First-principles data

r²SCAN+rVV10 run on Sc5SbSe4 [Immm, #71] finished: heat of formation = -1.7 eV atom⁻¹
r²SCANh run on Be8Cd8O15S [C2, #5] finished: heat of formation = -1.9 eV atom⁻¹
r²SCAN+rVV10 run on TaBi24As7S48 [P1, #1] finished: magnetization M = 0.0 Bohr magnetons per atom
LDA run on Zr2YN3 [I4/mmm, #139] finished: bulk modulus = 246 GPa